W(110) (clean surface), surface W atom (bonded to 10 W, and to 2 C of the adsorbate; 0.1 Å above the adsorbate-free surface's top heavy atom) beside intact adsorbed ZrCp(NMe2)3, areal coverage of 0.88 per square nanometer
functional: RPBE ΔSCF on r2SCAN+rVV10 geometries
remark: its lab check passed, but had no case like this; partly dissociated, with a bond stretched by over 18%
core-level W 4f7/2 binding energy (from the Fermi level, calibrated to one measured line): 31.33 eV
core-level W 4f7/2 binding-energy shift (relative to the substrate's own line): -0.06 eV